Relaxed structures from a DFT study of these cases, among others:
- the reaction HCl(g) → HCl(surface, split or whole) on 4H-SiC(0001), with one H on each top Si atom, after adsorbing 1.0 HCl per nm²
- the removal of one surface atom as SiCl(g) on 4H-SiC(0001), with one H on each top Si atom, after adsorbing 1.0 HCl per nm²
- the removal of one surface atom as SiH(g) on 4H-SiC(0001), with one H on each top Si atom
- the reaction HCl(g) → HCl(surface, split or whole) on 4H-SiC(0001), with one H on each top Si atom, after adsorbing 2.0 HCl per nm²
- the removal of one surface atom as SiH3(g) on 4H-SiC(0001), with one H on each top Si atom, after adsorbing 2.0 HCl per nm²
- the reaction HCl(g) → HCl(surface, split or whole) on 4H-SiC(0001), with one H on each top Si atom, after adsorbing 3.1 HCl per nm²
- the removal of one surface atom as SiCl(g) on 4H-SiC(0001), with one H on each top Si atom, after adsorbing 3.1 HCl per nm²
- the reaction HCl(g) → HCl(surface, split or whole) on 4H-SiC(0001), with one H on each top Si atom, after adsorbing 4.1 HCl per nm²

They can include metastable forms and reference structures, such as a clean host or a free molecule. Learned potentials proposed many of the starting structures, and made any amorphous part.

The surface at one coverage (C48Cl6H30Si48), relaxed in r2SCAN+rVV10 with the first 36 atoms held:
132
Lattice="10.6518 0 0 -5.3259 9.2248 0 0 0 30" pbc="T T F"
H 0 0 2
H 5.326 0 2
H 2.663 1.537 2
H 7.989 1.537 2
H 0 3.075 2
H 5.326 3.075 2
H -2.663 4.612 2
H 2.663 4.612 2
H 0 6.15 2
H 5.326 6.15 2
H -2.663 7.687 2
H 2.663 7.687 2
C 0 0 3.098
C 5.326 0 3.098
C 2.663 1.537 3.098
C 7.989 1.537 3.098
C 0 3.075 3.098
C 5.326 3.075 3.098
C -2.663 4.612 3.098
C 2.663 4.612 3.098
C 0 6.15 3.098
C 5.326 6.15 3.098
C -2.663 7.687 3.098
C 2.663 7.687 3.098
Si 3.551 0 3.729
Si 8.877 0 3.729
Si 0.888 1.537 3.729
Si 6.214 1.537 3.729
Si -1.775 3.075 3.729
Si 3.551 3.075 3.729
Si 0.888 4.612 3.729
Si 6.213 4.612 3.729
Si -1.775 6.15 3.729
Si 3.551 6.15 3.729
Si -4.438 7.687 3.729
Si 0.888 7.687 3.729
C 3.553 0.005 5.62
C 8.873 -0.001 5.625
C 0.89 1.542 5.614
C 6.212 1.532 5.612
C 3.547 3.079 5.617
C 8.876 3.068 5.622
C 0.883 4.612 5.617
C 6.218 4.608 5.605
C -1.77 6.146 5.622
C 3.548 6.151 5.618
C -4.433 7.694 5.606
C 0.885 7.687 5.624
Si 0.004 0.008 6.236
Si 5.327 3.068 6.226
Si 2.65 4.615 6.246
Si 7.991 4.606 6.247
Si 5.337 6.152 6.209
Si -2.657 7.688 6.239
Si 5.326 0.001 6.259
Si 2.661 1.542 6.252
Si 7.978 1.535 6.258
Si 0 3.074 6.251
Si 0.008 6.147 6.264
Si 2.656 7.686 6.257
C 0.007 0.012 8.119
C 2.657 1.545 8.14
C 7.964 1.536 8.148
C 0 3.07 8.136
C 5.322 3.07 8.099
C 2.649 4.617 8.137
C 7.985 4.604 8.13
C 5.347 6.152 8.073
C -2.657 7.687 8.113
C 5.326 0.005 8.151
C 0.02 6.143 8.161
C 2.662 7.683 8.154
Si 4.446 4.623 8.641
Si -3.546 6.15 8.743
Si 4.463 7.682 8.682
Si 9.744 1.532 8.755
Si 4.43 1.558 8.774
Si 1.773 3.083 8.798
Si 7.066 3.083 8.787
Si -0.892 4.602 8.768
Si 1.806 6.15 8.845
Si -0.885 7.681 8.762
Si -3.548 9.22 8.757
Si 1.774 9.209 8.814
H 4.482 4.67 10.106
H 4.552 7.639 10.15
C 9.656 1.585 10.624
C -3.511 6.154 10.625
C -3.481 9.189 10.639
C 4.394 1.568 10.655
C 1.743 3.07 10.708
C 7.001 3.109 10.687
C -0.914 4.582 10.658
C -0.881 7.661 10.652
C 1.733 9.217 10.725
C 1.818 6.135 10.77
H 6.114 6.21 11.004
H 10.067 0.678 11.069
H -4.483 9.083 11.059
Si -2.638 7.663 11.248
Si 5.254 0.014 11.267
Si 2.634 1.524 11.292
Si 7.914 1.566 11.29
Si -0.053 3.04 11.268
Si 7.956 4.605 11.288
Si -0.028 6.109 11.287
Si 5.34 2.9 11.595
Si 2.469 4.558 11.636
Si 2.404 7.715 11.674
H 3.877 7.732 11.825
H 4.793 5.287 12.034
C 4.274 4.347 12.266
H 5.13 0.051 12.736
H 2.653 1.508 12.769
H 7.985 1.556 12.766
H 7.977 4.619 12.763
H -0.142 6.07 12.757
H 5.755 2.233 12.862
H 1.753 4.606 12.935
Cl -0.167 2.883 13.33
Cl -2.709 7.655 13.315
C 1.872 7.673 13.484
H 0.806 7.826 13.657
H 2.062 6.638 13.797
Si 4.277 4.384 14.146
Cl 4.769 8.656 14.437
H 3.523 5.539 14.654
Si 2.742 8.683 14.771
H 7.626 0.859 14.867
Cl 6.183 4.599 14.856
Cl 3.47 2.72 15.011
Cl 2.389 7.815 16.593

The surface at one coverage (C48Cl6H30Si48), relaxed in r2SCAN+rVV10 with the first 36 atoms held:
132
Lattice="10.6518 0 0 -5.3259 9.2248 0 0 0 30" pbc="T T F"
H 0 0 2
H 5.326 0 2
H 2.663 1.537 2
H 7.989 1.537 2
H 0 3.075 2
H 5.326 3.075 2
H -2.663 4.612 2
H 2.663 4.612 2
H 0 6.15 2
H 5.326 6.15 2
H -2.663 7.687 2
H 2.663 7.687 2
C 0 0 3.098
C 5.326 0 3.098
C 2.663 1.537 3.098
C 7.989 1.537 3.098
C 0 3.075 3.098
C 5.326 3.075 3.098
C -2.663 4.612 3.098
C 2.663 4.612 3.098
C 0 6.15 3.098
C 5.326 6.15 3.098
C -2.663 7.687 3.098
C 2.663 7.687 3.098
Si 3.551 0 3.729
Si 8.877 0 3.729
Si 0.888 1.537 3.729
Si 6.214 1.537 3.729
Si -1.775 3.075 3.729
Si 3.551 3.075 3.729
Si 0.888 4.612 3.729
Si 6.213 4.612 3.729
Si -1.775 6.15 3.729
Si 3.551 6.15 3.729
Si -4.438 7.687 3.729
Si 0.888 7.687 3.729
C 3.552 0.006 5.622
C 8.881 0.003 5.611
C 0.889 1.536 5.622
C 6.219 1.539 5.621
C -1.774 3.072 5.627
C 3.555 3.071 5.615
C 0.887 4.609 5.616
C 6.21 4.611 5.615
C -1.786 6.149 5.608
C 3.55 6.146 5.615
C 0.889 7.692 5.607
C 6.209 7.688 5.619
Si 5.332 0.003 6.249
Si 2.668 4.601 6.239
Si 7.98 4.61 6.244
Si 5.325 6.147 6.25
Si -0.009 6.156 6.21
Si -2.667 7.692 6.24
Si 2.669 7.694 6.226
Si 10.65 0.002 6.257
Si 2.662 1.545 6.26
Si 7.993 1.53 6.26
Si 0.004 3.069 6.257
Si 5.328 3.074 6.254
C 10.645 0.001 8.148
C 5.33 3.075 8.139
C 2.667 4.6 8.122
C 7.976 4.61 8.134
C 5.326 6.142 8.134
C -0.016 6.163 8.076
C -2.666 7.695 8.114
C 2.671 7.691 8.1
C 0.013 9.223 8.135
C 7.997 1.518 8.15
C 2.659 1.557 8.153
C 0.004 3.073 8.153
Si 1.766 6.151 8.629
Si -0.891 4.63 8.692
Si -0.889 7.691 8.742
Si 1.776 0.009 8.758
Si -0.886 1.543 8.813
Si 4.446 1.534 8.768
Si 1.767 3.103 8.828
Si 7.113 3.055 8.774
Si 4.432 4.609 8.788
Si -3.547 6.157 8.762
Si 4.43 7.671 8.767
Si 1.79 9.195 8.799
H 1.713 6.162 10.088
H -0.881 4.708 10.169
C 1.781 0.027 10.646
C 7.104 2.953 10.648
C -3.553 6.235 10.649
C 4.442 7.635 10.645
C -0.915 7.719 10.626
C 4.464 1.517 10.654
C 9.768 1.51 10.72
C 1.782 3.125 10.742
C 4.456 4.595 10.682
C 1.804 9.128 10.714
H -0.466 6.795 11.006
H 7.667 3.78 11.083
H -2.956 5.421 11.06
Si -2.661 7.738 11.245
Si 2.701 1.535 11.29
Si 5.356 3.047 11.275
Si 5.347 6.127 11.285
Si 0.019 9.198 11.286
Si 5.34 9.169 11.271
Si 7.992 1.48 11.36
Si 0.136 2.82 11.624
Si 2.825 4.452 11.631
Si 2.806 7.74 11.558
H 0.998 6.045 11.921
H -0.629 4.039 11.978
C 2.055 6.102 12.21
H 5.383 9.1 12.749
H 2.738 1.482 12.766
H 5.372 3.033 12.752
H 5.32 6.148 12.765
H -0.005 9.202 12.772
H 0.48 2.221 12.943
H 3.188 3.8 12.919
H 3.22 8.307 12.863
C 8 1.454 13.261
Cl -2.588 7.757 13.313
H 9.007 1.121 13.539
H 7.353 0.62 13.554
Cl 7.678 4.639 13.943
Si 1.923 6.255 14.069
H 1.283 7.533 14.439
Si 7.603 2.698 14.561
Cl 0.724 4.757 14.784
Cl 3.717 6.154 15.039
Cl 5.764 2.351 15.378
Cl 8.964 2.493 16.069
